First-principles data

Ga2TiF6 (P-3m1) by r2SCAN+U+rVV10 → mean Bader basin volume (Ga) 23.1 Å³, mean Bader basin volume (Ti) 6.5 Å³, mean Bader basin volume (F) 15.4 Å³
V9Cu (Cmmm) by DFT (r2SCAN) → mean Bader basin volume (V) 13.0 Å³, mean Bader basin volume (Cu) 14.0 Å³
Ta4Rh5In (P4/mmm) by DFT (r2SCAN) → mean Bader basin volume (Ta) 13.8 Å³, mean Bader basin volume (Rh) 17.5 Å³, mean Bader basin volume (In) 15.2 Å³
Na3Tl3GeI8 (R-3m) by r2SCAN+rVV10 → mean Bader basin volume (Na) 10.2 Å³, mean Bader basin volume (Tl) 33.6 Å³, mean Bader basin volume (Ge) 20.1 Å³, mean Bader basin volume (I) 51.3 Å³
YBO3 (Cmcm) by DFT (r2SCAN) → mean Bader basin volume (Y) 12.1 Å³, mean Bader basin volume (B) 1.2 Å³, mean Bader basin volume (O) 13.7 Å³
Pu2SnCl8 (C2/m) by r2SCAN+rVV10 → mean Bader basin volume (Pu) 19.9 Å³, mean Bader basin volume (Sn) 22.1 Å³, mean Bader basin volume (Cl) 28.5 Å³
In3Se (Imma) by r2SCAN+rVV10 → mean Bader basin volume (In) 25.6 Å³, mean Bader basin volume (Se) 29.0 Å³
YPaSe4 (C2/m) by r2SCAN+rVV10 → mean Bader basin volume (Y) 15.3 Å³, mean Bader basin volume (Pa) 20.0 Å³, mean Bader basin volume (Se) 36.4 Å³
CoRhIrPt (P4mm) by DFT (r2SCAN) → mean Bader basin volume (Co) 9.7 Å³, mean Bader basin volume (Rh) 13.2 Å³, mean Bader basin volume (Ir) 15.3 Å³, mean Bader basin volume (Pt) 16.2 Å³
CaLaPt2 (Fm-3m) by DFT (r2SCAN) → mean Bader basin volume (Ca) 12.9 Å³, mean Bader basin volume (La) 20.3 Å³, mean Bader basin volume (Pt) 28.8 Å³
Y2ZrFe9 (R-3m) by DFT (r2SCAN) → mean Bader basin volume (Y) 14.8 Å³, mean Bader basin volume (Zr) 15.6 Å³, mean Bader basin volume (Fe) 15.3 Å³
CaLaMnRuO6 (Pc) by r2SCAN+U → mean Bader basin volume (Ca) 11.6 Å³, mean Bader basin volume (La) 17.3 Å³, mean Bader basin volume (Mn) 8.8 Å³, mean Bader basin volume (Ru) 9.9 Å³, mean Bader basin volume (O) 12.4 Å³
YSc2Zn6 (P6/mmm) by DFT (r2SCAN) → mean Bader basin volume (Y) 15.6 Å³, mean Bader basin volume (Sc) 12.3 Å³, mean Bader basin volume (Zn) 20.4 Å³
Ag3ZnGa (C2/m) by DFT (r2SCAN) → mean Bader basin volume (Ag) 18.9 Å³, mean Bader basin volume (Zn) 13.7 Å³, mean Bader basin volume (Ga) 16.7 Å³
Sc5IrPd4 (P4/mmm) by DFT (r2SCAN) → mean Bader basin volume (Sc) 10.6 Å³, mean Bader basin volume (Ir) 25.5 Å³, mean Bader basin volume (Pd) 24.4 Å³
Mg2BiS (R-3m) by DFT (r2SCAN) → mean Bader basin volume (Mg) 6.6 Å³, mean Bader basin volume (Bi) 43.0 Å³, mean Bader basin volume (S) 32.6 Å³
LaPt4Sn2 (I4/mcm) by DFT (r2SCAN) → mean Bader basin volume (La) 21.9 Å³, mean Bader basin volume (Pt) 20.9 Å³, mean Bader basin volume (Sn) 18.2 Å³
Ba2CuSb2 (C2/m) by r2SCAN+rVV10 → mean Bader basin volume (Ba) 29.5 Å³, mean Bader basin volume (Cu) 21.0 Å³, mean Bader basin volume (Sb) 42.1 Å³
YPd6Sn4 (P-6m2) by DFT (r2SCAN) → mean Bader basin volume (Y) 17.2 Å³, mean Bader basin volume (Pd) 19.4 Å³, mean Bader basin volume (Sn) 19.0 Å³
RbRuOsO6 (Imma) by DFT (r2SCAN) → mean Bader basin volume (Rb) 28.3 Å³, mean Bader basin volume (Ru) 9.9 Å³, mean Bader basin volume (Os) 9.7 Å³, mean Bader basin volume (O) 13.5 Å³
CoW3(PO4)6 (R3) by r2SCAN+U → mean Bader basin volume (Co) 9.0 Å³, mean Bader basin volume (W) 9.2 Å³, mean Bader basin volume (P) 2.8 Å³, mean Bader basin volume (O) 16.1 Å³
ErFe2Si2 (I4/mmm) by DFT (r2SCAN) → mean Bader basin volume (Er) 14.8 Å³, mean Bader basin volume (Fe) 13.1 Å³, mean Bader basin volume (Si) 17.7 Å³
Mg7Ag5In (Imm2) by DFT (r2SCAN) → mean Bader basin volume (Mg) 8.8 Å³, mean Bader basin volume (Ag) 32.8 Å³, mean Bader basin volume (In) 34.9 Å³
Y4IrZn3 (P4/mmm) by DFT (r2SCAN) → mean Bader basin volume (Y) 16.5 Å³, mean Bader basin volume (Ir) 29.4 Å³, mean Bader basin volume (Zn) 26.6 Å³